First-principles data

gaseous GeF3(NH2) (name: aminotrifluorogermane) was studied in binary-encounter-Bethe (BEB) theory on Hartree-Fock orbitals with an ωB97M-V threshold (remark: not checked against measurements), where its total electron-impact ionization cross section at the peak equals 7.29 Å² and its electron ionization (EI) cross-section peak energy equals 107 eV. gaseous Hf(NEtMe)3 (name: tris(ethylmethylamido)hafnium) was studied in binary-encounter-Bethe (BEB) theory on Hartree-Fock orbitals with an ωB97M-V threshold (remark: not checked against measurements; Hartree-Fock's electronic state may differ from DFT's), where its total electron-impact ionization cross section at the peak equals 35.7 Å² and its electron ionization (EI) cross-section peak energy equals 74 eV. gaseous TiCl(OH)3 (name: chlorotrihydroxotitanium) was studied in binary-encounter-Bethe (BEB) theory on Hartree-Fock orbitals with an ωB97M-V threshold (remark: not checked against measurements; Hartree-Fock's electronic state may differ from DFT's), where its total electron-impact ionization cross section at the peak equals 11.3 Å² and its electron ionization (EI) cross-section peak energy equals 86 eV. Within binary-encounter-Bethe (BEB) theory on Hartree-Fock orbitals with an ωB97M-V threshold, gaseous SiMeEt (name: ethyl(methyl)silicon) (remark: not checked against measurements) is found to have a total electron-impact ionization cross section at the peak of 12.4 Å² and an electron ionization (EI) cross-section peak energy of 66 eV. gaseous CuCl(OH) (name: chloro(hydroxo)copper) was studied in binary-encounter-Bethe (BEB) theory on Hartree-Fock orbitals with an ωB97M-V threshold (remark: not checked against measurements; Hartree-Fock's electronic state may differ from DFT's), where its total electron-impact ionization cross section at the peak equals 7.89 Å² and its electron ionization (EI) cross-section peak energy equals 83 eV. Within binary-encounter-Bethe (BEB) theory on Hartree-Fock orbitals with an ωB97M-V threshold, gaseous Ta(SiMe3)Cl4 (name: tetrachloro(trimethylsilyl)tantalum) (remark: not checked against measurements; Hartree-Fock's electronic state may differ from DFT's) is found to have a total electron-impact ionization cross section at the peak of 27.4 Å² and an electron ionization (EI) cross-section peak energy of 72 eV. Within binary-encounter-Bethe (BEB) theory on Hartree-Fock orbitals with an ωB97M-V threshold, gaseous Ti(NH2)3(NMe2) (name: triamido(dimethylamido)titanium) (remark: not checked against measurements; Hartree-Fock's electronic state may differ from DFT's) is found to have a total electron-impact ionization cross section at the peak of 19.2 Å² and an electron ionization (EI) cross-section peak energy of 78 eV. gaseous Si(nPr)(OMe)2 (name: dimethoxo(propyl)silicon) was studied in binary-encounter-Bethe (BEB) theory on Hartree-Fock orbitals with an ωB97M-V threshold (remark: not checked against measurements), where its total electron-impact ionization cross section at the peak equals 19.3 Å² and its electron ionization (EI) cross-section peak energy equals 78 eV. Within binary-encounter-Bethe (BEB) theory on Hartree-Fock orbitals with an ωB97M-V threshold, gaseous AsCl2(NEtMe) (name: dichloro(ethylmethylamino)arsine) (remark: not checked against measurements) is found to have a total electron-impact ionization cross section at the peak of 19.5 Å² and an electron ionization (EI) cross-section peak energy of 72 eV. Within binary-encounter-Bethe (BEB) theory on Hartree-Fock orbitals with an ωB97M-V threshold, gaseous i-C3F7OCH3 (name: heptafluoroisopropyl methyl ether) is found to have a total electron-impact ionization cross section at the peak of 13.9 Å². Within binary-encounter-Bethe (BEB) theory on Hartree-Fock orbitals with an ωB97M-V threshold, gaseous SiMe(SiH3) (name: methyl(silyl)silicon) (remark: not checked against measurements) is found to have a total electron-impact ionization cross section at the peak of 11.5 Å² and an electron ionization (EI) cross-section peak energy of 58 eV. Within binary-encounter-Bethe (BEB) theory on Hartree-Fock orbitals with an ωB97M-V threshold, gaseous MnCl3 (name: manganese trichloride) (remark: not checked against measurements; its ionization threshold is unsure; Hartree-Fock's electronic state may differ from DFT's) is found to have a total electron-impact ionization cross section at the peak of 11.6 Å² and an electron ionization (EI) cross-section peak energy of 74 eV.